With transition-state theory on HSE06-D3(BJ)//r²SCAN+rVV10, we obtain for the reaction O-H* + Si(nPr)(OMe)3 → O-Si(nPr)(OMe)2* + MeOH (Si(nPr)(OMe)3 = trimethoxy(propyl)silane) on a-HfO2 (6.7 OH/nm²) (surface cell area 1.19 nm², p = 10 Pa) (remark: r2SCAN+rVV10 missed its lab check on sticking probabilities; one patch of a glass that a learned potential made; other bonds change too) a log10 of net reaction events per site per second at 150 °C, disregarding competing reactions of 2.3, a log10 of net reaction events per site per second at 250 °C, disregarding competing reactions of 2.0, a log10 of net reaction events per site per second at 350 °C, disregarding competing reactions of 0.8 and a log10 of net reaction events per site per second at 450 °C, disregarding competing reactions of -0.1. Calculations on the reaction C2H5O* + H2 → EtOH + H* at a full inhibitor layer of ethanol (bound by EtOH + OH* → C2H5O* + H2O; 5.4 per nm²) on a-Al2O3 (7.2 OH/nm²) (surface cell area 1.11 nm², p = 10 Pa) with transition-state theory on HSE06-D3(BJ)//r²SCAN+rVV10 (remark: r2SCAN+rVV10 missed its lab check on layers' densities and losses; one patch of a glass that a learned potential made; the loss may only thin the layer; the reference surface relaxed to a lower form; the slab has a lower form) yield a log10 of net reaction events per site per second at 150 °C, disregarding competing reactions of -15.8, a log10 of net reaction events per site per second at 250 °C, disregarding competing reactions of -11.9, a log10 of net reaction events per site per second at 350 °C, disregarding competing reactions of -9.5 and a log10 of net reaction events per site per second at 450 °C, disregarding competing reactions of -7.9. With transition-state theory on r²SCAN+rVV10, we obtain for the reaction HCOOH → CHO2* + H* (by C-H scission, on the surface's metal atoms) on clean TiN (100) facet (surface cell area 1.16 nm², p = 10 Pa) (remark: this method missed its lab check on sticking probabilities; assumes that the H is carried off; with estimated vibrations) a log10 of net reaction events per site per second at 150 °C, disregarding competing reactions of 0.2, a log10 of net reaction events per site per second at 250 °C, disregarding competing reactions of 1.1, a log10 of net reaction events per site per second at 350 °C, disregarding competing reactions of 0.9 and a log10 of net reaction events per site per second at 450 °C, disregarding competing reactions of 0.8. With transition-state theory on ωB97M-V//r²SCAN+rVV10, we obtain for the reaction Ru(tmm)(CO)3 → Ru(tmm)(CO)2* + CO (Ru(tmm)(CO)3 = tricarbonyl(trimethylenemethane)ruthenium) on a-Si3N4 with an areal density of 4.3 per nm² for NH2 and 4.3 per nm² for NH (surface cell area 1.16 nm², p = 10 Pa) (remark: r2SCAN+rVV10 missed its lab check on sticking probabilities; its edge-sharing tetrahedra may be unusually reactive; one patch of a glass that a learned potential made; the slab has a lower form) a log10 of net reaction events per site per second at 150 °C, disregarding competing reactions of -11.0, a log10 of net reaction events per site per second at 250 °C, disregarding competing reactions of -9.0, a log10 of net reaction events per site per second at 350 °C, disregarding competing reactions of -7.6 and a log10 of net reaction events per site per second at 450 °C, disregarding competing reactions of -6.5. With transition-state theory on optB88-vdW//r²SCAN+rVV10, we obtain for the reaction C5H13O2Si* + H2 → C5H14O2Si + H* at a full inhibitor layer of trimethoxy(propyl)silane (bound by Si(nPr)(OMe)3 + H* → SiC5H13O2* + CH4O; 2.8 per nm²) on a-SiO2 (4.1 OH/nm²) (surface cell area 1.45 nm², p = 10 Pa) (remark: r2SCAN+rVV10 missed its lab check on layers' densities and losses; one patch of a glass that a learned potential made; the loss may only thin the layer; the slab has a lower form) a log10 of net reaction events per site per second at 150 °C, disregarding competing reactions of -29.2, a log10 of net reaction events per site per second at 250 °C, disregarding competing reactions of -23.2, a log10 of net reaction events per site per second at 350 °C, disregarding competing reactions of -19.2 and a log10 of net reaction events per site per second at 450 °C, disregarding competing reactions of -16.3. Calculations on the reaction O-H* + HfCl4 → O-HfCl3* + HCl at a full inhibitor layer of pyridine (bound by pyridine + H* → C5H6N*; 1.4 per nm²), less one molecule per cell, on a-TiO2 (4.1 OH/nm²) (surface cell area 1.46 nm², p = 10 Pa) with transition-state theory on HSE06-D3(BJ)//r²SCAN+rVV10 (remark: not checked against measurements; one patch of a glass that a learned potential made; with estimated vibrations) yield a log10 of net reaction events per site per second at 150 °C, disregarding competing reactions of -4.1, a log10 of net reaction events per site per second at 250 °C, disregarding competing reactions of -0.8 and a log10 of net reaction events per site per second at 350 °C, disregarding competing reactions of 1.4. Calculations on the reaction Hf(MeCp)2Me(OMe) → Hf(MeCp)2(OMe)* + Me* (Hf(MeCp)2Me(OMe) = methoxo(methyl)bis(methylcyclopentadienyl)hafnium) at a full inhibitor layer of pyridine (bound by pyridine → C5H4N* + ½ H2; 4.7 per nm²), less one molecule per cell, on clean W(110) (surface cell area 1.48 nm², p = 10 Pa) with transition-state theory on rev-vdW-DF2//r²SCAN+rVV10 (remark: not checked against measurements; a product has no bond to the surface, and might desorb; the product can fall back, so it assumes a further step that takes 1 s; with estimated vibrations) yield a log10 of net reaction events per site per second at 150 °C, disregarding competing reactions of -18.0, a log10 of net reaction events per site per second at 250 °C, disregarding competing reactions of -17.2 and a log10 of net reaction events per site per second at 350 °C, disregarding competing reactions of -17.2. Calculations on the reaction Ta(NMe2)5 → C10H29N5Ta* + H* (by C-H scission; Ta(NMe2)5 = pentakis(dimethylamido)tantalum) at a full inhibitor layer of bis(dimethylamino)dimethylsilane (bound by SiMe2(NMe2)2 → SiC6H17N2* + ½ H2; 1.9 per nm²) on bare Ru(0001) (1.57 nm² cell, gas at 10 Pa) with transition-state theory on r²SCAN+rVV10 (remark: not checked against measurements; a product has no bond to the surface, and might desorb; an unconfirmed saddle; assumes that the H is carried off; the inhibitors move aside, over an unknown barrier; with estimated vibrations) yield a log10 of net reaction events per site per second at 150 °C, disregarding competing reactions of -17.4, a log10 of net reaction events per site per second at 250 °C, disregarding competing reactions of -15.3 and a log10 of net reaction events per site per second at 350 °C, disregarding competing reactions of -13.8.